- h-boron nitride [P6_3/mmc], +2% strain along the [11-20] axis, no transverse cell relaxation: LDA energy relative to the unstrained structure 9.633 meV/atom, longitudinal stress in uniaxial tension (+) or compression (−) 17.42 GPa
- Ti6WTaC8 [P2/m], [010] axis strained uniaxially by -1.5%: MACE-MPA-0 (machine-learned potential) energy relative to the unstrained structure 3.596 meV/atom, longitudinal stress in uniaxial tension (+) or compression (−) -7.512 GPa
- NbWTe4, sheet, +1% uniaxial strain along a shortest lattice vector: LDA energy relative to the unstrained structure 0.630 meV/atom, uniaxial stress (tension positive) 0.769 N/m
- AuCsSe [Cmcm], +1.5% biaxial strain parallel to (001): MACE-MPA-0 (machine-learned potential) energy relative to the unstrained structure 0.953 meV/atom, mean in-plane stress (negative in compression) 0.251 GPa
- ordered NbAs0.5P0.5 [Pc], -2.25% biaxial (001) strain at constant perpendicular cell length: GGA-PBE energy relative to the unstrained structure 25.77 meV/atom, mean in-plane stress (negative in compression) -11.11 GPa
- ordered Sn0.5Ge0.25Si0.25 [P-4m2], [110] axis strained uniaxially by -1%: GGA-PBEsol energy relative to the unstrained structure 0.483 meV/atom, longitudinal stress in uniaxial tension (+) or compression (−) -0.536 GPa
- Cu2CoSnSe4 (copper cobalt tin selenide) [I-42m], +1.2% biaxial strain parallel to (110): PET-OMat-S (machine-learned potential) energy relative to the unstrained structure 2.046 meV/atom, mean in-plane stress (negative in compression) 1.158 GPa
- Na3SbSeS3 [R3m], -2.25% biaxial strain parallel to (0001): MACE-MPA-0 (machine-learned potential) energy relative to the unstrained structure 1.234 meV/atom, mean in-plane stress (negative in compression) -0.416 GPa
- InTlMg2H6 [P4/mmm], +1.2% biaxial strain parallel to (100): GGA-PBE energy relative to the unstrained structure 0.667 meV/atom, mean in-plane stress (negative in compression) 0.817 GPa
- Ni2PdCo2Fe5 [P4/mmm], [001] axis strained uniaxially by +1.5%: EAM (force field) (remark: doubtful: it relaxed to a cell whose proportions differ from the given one's by over 8%) energy relative to the unstrained structure 0.287 meV/atom, longitudinal stress in uniaxial tension (+) or compression (−) 0.501 GPa
- ordered Hf0.5Ti0.5O2 [C2/m], [010] axis strained uniaxially by +3%: GGA-PBEsol energy relative to the unstrained structure 8.256 meV/atom, longitudinal stress in uniaxial tension (+) or compression (−) 7.115 GPa
- Sn2SSe [Pmm2], +2% biaxial strain in the (001) plane: GGA-PBE energy relative to the unstrained structure 5.533 meV/atom, mean in-plane stress (negative in compression) 1.686 GPa
- zinc-blende copper(I) chloride [F-43m], +1.5% biaxial strain parallel to (110): GGA-PBEsol energy relative to the unstrained structure 1.156 meV/atom, mean in-plane stress (negative in compression) 0.624 GPa
- anti-Ruddlesden–Popper Ba4As2O [I4/mmm], +0.8% biaxial strain in the (100) plane: SevenNet-l3i5 (machine-learned potential) energy relative to the unstrained structure 0.868 meV/atom, mean in-plane stress (negative in compression) 0.505 GPa
- NbTaLi2O6 [R3], -3% strain along the [0001] axis, no transverse cell relaxation: optB88-vdW energy relative to the unstrained structure 7.626 meV/atom, longitudinal stress in uniaxial tension (+) or compression (−) -7.688 GPa
- W4S3Se5 [Cm], +1.5% biaxial strain in the (100) plane, other dimensions held: CHGNet 0.3.0+D3(BJ) (machine-learned potential) energy relative to the unstrained structure 6.857 meV/atom, mean in-plane stress (negative in compression) 3.814 GPa
- In2GaAl2P5 [R3m], +2.4% uniaxial strain along [1-100]: GGA-PBEsol energy relative to the unstrained structure 4.244 meV/atom, longitudinal stress in uniaxial tension (+) or compression (−) 2.562 GPa
- Cd2Hf3Ca3C2 [P-4m2], +3% biaxial strain parallel to (001): CHGNet 0.3.0 (machine-learned potential) energy relative to the unstrained structure 14.35 meV/atom, mean in-plane stress (negative in compression) 3.442 GPa
- WHfCSi [R3m], [1-100] axis strained uniaxially by -2%: MACE-MPA-0 (machine-learned potential) energy relative to the unstrained structure 3.736 meV/atom, longitudinal stress in uniaxial tension (+) or compression (−) -4.259 GPa
- Mo5Ti3N8 [Pmm2], +3% strain along the [001] axis, no transverse cell relaxation: PET-MAD-S 1.6 (machine-learned potential) energy relative to the unstrained structure 10.62 meV/atom, longitudinal stress in uniaxial tension (+) or compression (−) 11.36 GPa
- Al8Cu4Y [I4/mmm], [110] axis strained uniaxially by -1.5%: PET-OMAD-S (machine-learned potential) energy relative to the unstrained structure 1.513 meV/atom, longitudinal stress in uniaxial tension (+) or compression (−) -2.235 GPa
- ZnO (zinc oxide), [1-100] axis strained uniaxially by +1.6%: GGA-PBE energy relative to the unstrained structure 1.172 meV/atom, longitudinal stress in uniaxial tension (+) or compression (−) 1.922 GPa
- β-silicon carbide, +2.25% biaxial (110) strain at constant perpendicular cell length: PBE+D3(BJ) energy relative to the unstrained structure 18.32 meV/atom, mean in-plane stress (negative in compression) 12.15 GPa
- WS2 (tungsten disulfide) [P6_3/mmc], +2% biaxial (0001) strain at constant perpendicular cell length: LDA energy relative to the unstrained structure 13.02 meV/atom, mean in-plane stress (negative in compression) 5.882 GPa
- Cu2Ir [P-3m1], -4.5% biaxial (0001) strain at constant perpendicular cell length: CHGNet 0.3.0 (machine-learned potential) energy relative to the unstrained structure 104.3 meV/atom, mean in-plane stress (negative in compression) -32.10 GPa
- Pt2Ti2SiGe [P-4m2], -0.8% biaxial strain parallel to (001): PET-OMat-S (machine-learned potential) energy relative to the unstrained structure 1.331 meV/atom, mean in-plane stress (negative in compression) -1.532 GPa
- Ru2Ta3 [P4/mmm], +1% biaxial (100) strain at constant perpendicular cell length: PET-MAD-S 1.6 (machine-learned potential) energy relative to the unstrained structure 4.151 meV/atom, mean in-plane stress (negative in compression) 4.031 GPa
- NbTaO5 [Pmn2_1], [001] axis strained uniaxially by -1.5%: PET-MAD-S 1.6 (machine-learned potential) energy relative to the unstrained structure 1.957 meV/atom, longitudinal stress in uniaxial tension (+) or compression (−) -2.997 GPa
- antiperovskite Ca3SnO [Pm-3m], +2.4% shear strain between [001] and [110]: GGA-PBEsol energy relative to the unstrained structure 2.123 meV/atom, shearing stress (τ) 1.303 GPa
- ordered Ga0.75Al0.25P [Cm], +2% biaxial strain parallel to (010): SevenNet-0 (machine-learned potential) energy relative to the unstrained structure 6.389 meV/atom, mean in-plane stress (negative in compression) 2.485 GPa
- ordered InAs0.625Sb0.375 [Pm], +3% biaxial (100) strain at constant perpendicular cell length: GGA-PBE energy relative to the unstrained structure 17.13 meV/atom, mean in-plane stress (negative in compression) 2.654 GPa
- Sn2ZnCdO6 [R3], +0.5% biaxial strain parallel to (0001): GGA-PBEsol energy relative to the unstrained structure 0.514 meV/atom, mean in-plane stress (negative in compression) 1.582 GPa